Computed values

monoclinic caesium hydrogen sulphate by DFT-r2SCAN => averaged Cs self-IFC 30 N/m, averaged H self-IFC 206 N/m, averaged S self-IFC 1259 N/m, averaged O self-IFC 392 N/m
Sr3TeO6 (P21/c) by DFT-r2SCAN => averaged Sr self-IFC 125 N/m, averaged Te self-IFC 736 N/m, averaged O self-IFC 189 N/m
Pd₂In (#62) by DFT-r2SCAN => averaged Pd self-IFC 102 N/m, averaged In self-IFC 130 N/m
GdCu₂O₄ (#15) by DFT-r2SCAN => averaged Gd self-IFC 197 N/m, averaged Cu self-IFC 312 N/m, averaged O self-IFC 196 N/m
MoTe₂O₇ (#14) by DFT-r2SCAN => averaged Mo self-IFC 786 N/m, averaged Te self-IFC 400 N/m, averaged O self-IFC 239 N/m
Ba₂GaSnAs (#11) by r²SCAN+rVV10 => averaged Ba self-IFC 57 N/m, averaged Ga self-IFC 99 N/m, averaged Sn self-IFC 70 N/m, averaged As self-IFC 100 N/m
SrCo₄O₈ (#12) by r²SCAN+U => averaged Sr self-IFC 90 N/m, averaged Co self-IFC 533 N/m, averaged O self-IFC 255 N/m
Rb₃Sc₂Cl₉ (#167) by r²SCAN+rVV10 => averaged Rb self-IFC 19 N/m, averaged Sc self-IFC 188 N/m, averaged Cl self-IFC 68 N/m
α-elemental boron (#166) by DFT-r2SCAN => averaged B self-IFC 356 N/m
Ca₃ZnMnO₆ (#167) by r²SCAN+U => averaged Ca self-IFC 132 N/m, averaged Zn self-IFC 131 N/m, averaged Mn self-IFC 495 N/m, averaged O self-IFC 174 N/m
MnHfSe₄ (#10) by r²SCAN+rVV10 => averaged Mn self-IFC 144 N/m, averaged Hf self-IFC 141 N/m, averaged Se self-IFC 113 N/m
Zr4Fe2N (Fd-3m) by DFT-r2SCAN => averaged Zr self-IFC 179 N/m, averaged Fe self-IFC 95 N/m, averaged N self-IFC 179 N/m